{"formula": "rhombohedral Ta2WCo9 intermetallic", "sg": "#160", "xc": "PET-OMat-S (machine-learned potential)", "compression modulus [GPa]": 232}